{"formula": "InGa4Al2P7", "sg": "R3m", "case": "neutral antisite In on the P sublattice (site 3 of 7), relative to the pure elements, supercell of 42 atoms", "xc": "SevenNet-0+D3(BJ) (machine-learned potential)", "formation energy [eV]": 2.55}
{"formula": "CaPt2Ga2", "case": "(100) film, about 8 Å thick (on the ordered crystal's own axes), with Ba for the outermost Ca", "xc": "PBEsol", "average nearest-neighbour interatomic distance [angstrom]": 2.632, "thickness t measured between outermost atomic centres [angstrom]": 6.610, "distance from a substituted site to the nearest host atom in the film [angstrom]": 3.293}